DFT results

Re_i diffusion in ZrB2 (zirconium diboride) (No. 191) was studied in DFT (r2SCAN) (remark: not checked against measurements), where its migration energy in the (001) plane equals 2.85 eV, its 3D migration barrier equals 3.04 eV, its energy cost of the true interstitial over the most stable form, where it replaces a host atom on its site equals 1.41 eV and its migration barrier for purely interstitial diffusion, without occupying a host lattice site equals 1.57 eV.
Within RPBE, diffusion of the interstitial F along the coincidence interface of Si-terminated NiSi2(111) with Ti-terminated TiN(111) (periodic interface cell with 7:12 surface cells, 10.9° between the lattices, TiN strain -2.8% × -2.8%) (remark: the same calculation in r2SCAN missed its lab check; an idealized interface) is found to have a diffusion barrier along [-101] of 1.64 eV, a diffusion barrier along [1-21] of 1.64 eV, a lowest-direction migration energy relative to bulk of 0.74 eV and a migration barrier in the easiest direction minus the bulk's, plus the segregation energy of -1.52 eV.
Within RPBE, transport of a substitutional P atom with an accompanying vacancy on the Ru sublattice along the Σ3 (111)[1-10] symmetric tilt grain boundary of CsCl-prototype RuAl (remark: not checked against measurements; the defect's lowest form includes an antisite, and might come apart; a path might leave an antisite behind) is found to have a diffusion barrier along [1-10] of 2.06 eV and a diffusion barrier along [11-2] of 2.06 eV.
Within DFT (PBEsol), vacancy-assisted diffusion of substitutional Sc on In sites in zinc-blende indium(III) phosphide (No. 216) (path: the lowest for long-range travel, charge -3) is found to have a diffusion barrier of 1.44 eV.
diffusion of the pair of substitutional Si and a vacancy on Ta sites along the (0001) twin boundary in WC-type TaN was studied in DFT (PBEsol) (remark: not checked against measurements), where its diffusion barrier along [11-20] equals 3.70 eV and its diffusion barrier along [-1100] equals 3.70 eV.
F interstitial transport along the (131) twin in C54-structured TiSi2 (with a the shortest axis and c the longest) was studied in RPBE (remark: not checked against measurements), where its diffusion barrier along [10-1] equals 0.93 eV and its Em in the plane, perpendicular to [10-1] equals 1.13 eV.
Within DFT (r2SCAN), vacancy-assisted vanadium migration in Nb2N (diniobium nitride) (No. 162) (occupying the Nb lattice site, associated with a missing Nb atom) (remark: not checked against measurements; activation energies built on it missed their lab check) is found to have a migration energy in the (001) plane of 2.97 eV, an upper bound on the migration barrier for three-dimensional diffusion of 3.39 eV and an E_saddle,max (solute hops) − E_min (solute–vacancy pair) of 2.70 eV.
Within DFT (r2SCAN), Mo migration by the interstitial mechanism in Ni2Si (Pnma) (axes b < a < c) (remark: not checked against measurements; the whole cell distorts, so it may depend on the cell's size) is found to have a diffusion barrier along [010] of 2.04 eV, a 3D migration barrier of 2.36 eV and a transition-state solution energy of Mo, highest saddle, vs. elemental bulk Mo of 5.93 eV.
Within DFT (PBEsol), the Si vacancy on Ru/Si-terminated Pnma Ru2Si(100) (ideal cut, lowest-energy termination) (remark: the same calculation in r2SCAN missed its lab check on pure metals' adatoms; its lowest form is Ru vacancy plus Ru on Si's site; a lower path may exist; a lower form of the defect may exist; may depend on the cell's size; this ideal face wouldn't be stable in equilibrium) is found to have a migration energy Em for motion across [010] of 2.53 eV, an activation energy for diffusion perpendicular to [010] (formation + migration), stoichiometric crystal at 300 °C of 3.87 eV and a migration barrier across [010] relative to the lowest metastable state on the path of 2.25 eV.
Within DFT (PBEsol), diffusion of the pair of substitutional Cr and a vacancy on Ni sites in bulk CsCl-type NiAl (remark: not checked against measurements) is found to have a migration barrier Em of 2.74 eV.
Within RPBE on r²SCAN geometries, Mn_i diffusion in Ti2AlN (No. 194) (remark: not checked against measurements) is found to have a migration energy in the (001) plane of 0.21 eV and a transition-state solution energy of Mn, highest saddle, vs. elemental bulk Mn of 2.54 eV.
Al diffusion via vacancies in Ni2Al3 (No. 164) (native-atom diffusion, not impurity diffusion) was studied in optB86b-vdW on r²SCAN geometries (remark: not checked against measurements; activation energies built on it missed their lab check), where its migration energy in the (001) plane equals 0.56 eV and its upper bound on the migration barrier for three-dimensional diffusion equals 0.89 eV.
Sc migration by the vacancy mechanism in CaF2 (Fm-3m) (path: the lowest for long-range travel, on Ca's site, paired with a vacancy of Ca, charge -1) was studied in hybrid DFT (HSE06) (remark: not checked against measurements), where its diffusion barrier equals 1.99 eV, its ΔVm (> 0 if the migration barrier rises under compression) equals 23.2 Å³, its rate of change of the diffusion barrier with equibiaxial tensile strain in the (001) plane, lowest value over orientations equals -206 meV/%, its strain derivative of the migration barrier for biaxial strain in the (001) plane (tensile positive), maximum over orientations equals -134 meV/%, its min. dE_m/dε over orientations (uniaxial stress ∥ [110], tensile ε > 0) equals -87 meV/% and its maximum strain derivative of the migration barrier over orientations, uniaxial stress along [110] (tensile strain positive) equals 18 meV/%.
Vacancy-assisted Pd migration in Re (rhenium) (No. 194) (occupying the Re lattice site, associated with a missing Re atom) was studied in optB86b-vdW on r²SCAN geometries (remark: not checked against measurements), where its migration energy in the (001) plane equals 1.83 eV, its upper bound on the migration barrier for three-dimensional diffusion equals 1.95 eV, its E_saddle,max (solute hops) − E_min (solute–vacancy pair) equals 1.83 eV and its Eb(solute–vacancy), with Eb > 0 for attraction equals 0.10 eV.
Al diffusion via vacancies in Ru2Al3 (No. 139) (native-atom diffusion, not impurity diffusion) was studied in RPBE on r²SCAN geometries (remark: not checked against measurements; an upper bound; activation energies built on it missed their lab check), where its migration energy in the (001) plane equals 0.77 eV and its upper bound on the migration barrier for three-dimensional diffusion equals 3.10 eV.
Within DFT (r2SCAN), diffusion of the interstitial B along the Σ5 (210)[001] symmetric tilt grain boundary in L12 Al3Sc (remark: not checked against measurements) is found to have a diffusion barrier along [001] of 0.78 eV, a diffusion barrier along [1-20] of 1.22 eV, a lowest-direction migration energy relative to bulk of -0.96 eV and a migration barrier in the easiest direction minus the bulk's, plus the segregation energy of -1.85 eV.
Within DFT (r2SCAN), vacancy-assisted Sn migration in IrO2 (iridium dioxide) (No. 136) (occupying the Ir lattice site, associated with a missing Ir atom) (remark: not checked against measurements; a structure wasn't relaxed in its final electronic state; activation energies built on it missed their lab check) is found to have a 3D migration barrier of 4.96 eV and an E_saddle,max (solute hops) − E_min (solute–vacancy pair) of 3.42 eV.
Within RPBE on r²SCAN geometries, Pt_i diffusion in MoP (molybdenum phosphide) (No. 187) (remark: not checked against measurements) is found to have a migration energy in the (001) plane of 1.81 eV, a 3D migration barrier of 1.85 eV and a transition-state solution energy of Pt, highest saddle, vs. elemental bulk Pt of 7.10 eV.
Vacancy-assisted Zr migration in PtAl2 (platinum dialuminide) (No. 225) (occupying the Al lattice site, associated with a missing Al atom) was studied in PBEsol on r²SCAN geometries (remark: not checked against measurements; activation energies built on it missed their lab check), where its 3D migration barrier equals 0.96 eV and its E_saddle,max (solute hops) − E_min (solute–vacancy pair) equals 0.60 eV.
Within PBEsol on r²SCAN geometries, W migration by the vacancy mechanism in NbB2 (P6/mmm) (on Nb's site, paired with a vacancy of Nb) (remark: not checked against measurements; activation energies built on it missed their lab check) is found to have a migration energy in the (001) plane of 6.03 eV, an upper bound on the migration barrier for three-dimensional diffusion of 8.67 eV and an E_saddle,max (solute hops) − E_min (solute–vacancy pair) of 5.78 eV.
Within RPBE, Mo_ad on the Si-terminated (101) surface of MoSi2 (C11b) (ideal bulk truncation, energetically most favorable termination) (remark: the same calculation in r2SCAN missed its lab check on pure metals' adatoms; a lower path may exist; this ideal face wouldn't be stable in equilibrium) is found to have a migration energy Em for motion across [010] of 1.55 eV.
Within DFT (r2SCAN), Au_i diffusion in ZrC (zirconium monocarbide) (No. 225) (remark: not checked against measurements) is found to have a 3D migration barrier of 3.22 eV, a transition-state solution energy of Au, highest saddle, vs. elemental bulk Au of 9.72 eV, an energy cost of the true interstitial over the most stable form, where it replaces a host atom on its site of 2.60 eV and a migration barrier for purely interstitial diffusion, without occupying a host lattice site of 0.62 eV.
Ti_i diffusion in V2N (divanadium nitride) (No. 162) was studied in HSE06 on r²SCAN geometries (remark: not checked against measurements; a lower path may be missing; a hybrid on so coarse a k-mesh is unreliable in a metal), where its 3D migration barrier equals 1.86 eV.
Within RPBE on r²SCAN geometries, vacancy-assisted Pt migration in MoC (molybdenum monocarbide) (No. 187) (occupying the C lattice site, associated with a missing C atom) (remark: not checked against measurements; an upper bound; activation energies built on it missed their lab check) is found to have a migration energy in the (001) plane of 2.98 eV, an upper bound on the migration barrier for three-dimensional diffusion of 4.04 eV and an E_saddle,max (solute hops) − E_min (solute–vacancy pair) of 1.57 eV.
Mo migration by the vacancy mechanism in OsAl (Pm-3m) (starting from Mo on Os's site and a vacancy of Os, whose lowest pair has Mo moved to Al's site) was studied in optB86b-vdW on r²SCAN geometries (remark: not checked against measurements; an upper bound; activation energies built on it missed their lab check), where its 3D migration barrier equals 2.99 eV and its E_saddle,max (solute hops) − E_min (solute–vacancy pair) equals 1.92 eV.
Within DFT (PBEsol), diffusion of the Cu self-interstitial along the coincidence interface of Al-terminated θ-CuAl2(001) with Ta-terminated WC-type TaN(0001) (periodic interface cell with 3:15 surface cells, 15° between the lattices, TaN strain 0.1% × -3.7%) (remark: the same calculation in r2SCAN missed its lab check; an idealized interface; a path might leave an antisite behind; may depend on the cell's width) is found to have a diffusion barrier along [010] of 0.96 eV, a diffusion barrier along [-100] of 0.96 eV, a lowest-direction migration energy relative to bulk of 0.29 eV and a migration barrier in the easiest direction minus the bulk's, plus the segregation energy of -1.19 eV.
Within DFT (r2SCAN), vacancy-assisted Pd migration in HfC (hafnium monocarbide) (No. 225) (occupying the C lattice site, associated with a missing C atom) (remark: not checked against measurements; activation energies built on it missed their lab check) is found to have a 3D migration barrier of 3.72 eV and an E_saddle,max (solute hops) − E_min (solute–vacancy pair) of 1.76 eV.
diffusion of the interstitial N along the coincidence interface of Al-terminated θ-CuAl2(001) with O-terminated α-quartz SiO2(0001) (matched at 3:5 surface cells, rotated by 15°, SiO2 strained by 3.5% and -0.4%) was studied in RPBE (remark: the same calculation in r2SCAN missed its lab check; an idealized interface; some host atoms leave their sites in the lowest form), where its diffusion barrier along [010] equals 1.97 eV, its diffusion barrier along [-100] equals 1.97 eV, its lowest-direction migration energy relative to bulk equals 0.47 eV and its migration barrier in the easiest direction minus the bulk's, plus the segregation energy equals -0.79 eV.
Within DFT (r2SCAN), diffusion of the Sc self-interstitial along the coincidence interface of Al3Sc(111) with N-terminated wurtzite AlN(000-1) (periodic interface cell with 4:13 surface cells, 13.9° between the lattices, AlN strain 3.2% × 3.2%) (remark: this method missed its lab check; an idealized interface; the defect's lowest form includes an antisite, and might come apart; a path might leave an antisite behind; may depend on the cell's width) is found to have a diffusion barrier along [10-1] of 2.74 eV, a diffusion barrier along [-12-1] of 2.74 eV, a lowest-direction migration energy relative to bulk of 1.94 eV and a migration barrier in the easiest direction minus the bulk's, plus the segregation energy of -2.17 eV.
Rh migration by the vacancy mechanism in RuTi (Pm-3m) (starting from Rh on Ti's site and a vacancy of Ti, whose lowest pair has Rh moved to Ru's site) was studied in PBEsol on r²SCAN geometries (remark: not checked against measurements; an upper bound; activation energies built on it missed their lab check), where its 3D migration barrier equals 2.61 eV and its E_saddle,max (solute hops) − E_min (solute–vacancy pair) equals 1.06 eV.
Within PBEsol on r²SCAN geometries, Nb_i diffusion in ZrN (zirconium mononitride) (No. 225) (remark: not checked against measurements) is found to have a 3D migration barrier of 1.09 eV and a transition-state solution energy of Nb, highest saddle, vs. elemental bulk Nb of 11.35 eV.
Vacancy-assisted Ca migration in Ni3Si (trinickel silicide) (No. 221) (occupying the Ni lattice site, associated with a missing Ni atom) was studied in optB86b-vdW on r²SCAN geometries (remark: not checked against measurements; activation energies built on it missed their lab check), where its 3D migration barrier equals 1.83 eV and its E_saddle,max (solute hops) − E_min (solute–vacancy pair) equals 1.83 eV.